Computed values

Na4NiCr3Se8 in R-3m / r2SCAN meta-GGA / states at the Fermi level 0.13 per eV per atom
monoclinic Ac2ZnFeO6 in C2/m, No. 12 / r2SCAN+U / states at the Fermi level 0.12 per eV per atom
orthorhombic Co3Cu2Al8 in Cmmm, No. 65 / r2SCAN meta-GGA / states at the Fermi level 0.32 per eV per atom
orthorhombic YRuGa in Pnma, No. 62 / r2SCAN meta-GGA / states at the Fermi level 0.71 per eV per atom
tetragonal FeNi2Al3 in P4/mmm, No. 123 / r2SCAN meta-GGA / states at the Fermi level 0.38 per eV per atom
rhombohedral La3Pd8Zn in R3m, No. 160 / r2SCAN meta-GGA / states at the Fermi level 0.38 per eV per atom
rhombohedral SrMn4S8 in R-3m, No. 166 / r2SCAN meta-GGA / states at the Fermi level 0.45 per eV per atom
hexagonal scandium monosulfide in P63/mmc, No. 194 / r2SCAN meta-GGA / states at the Fermi level 0.39 per eV per atom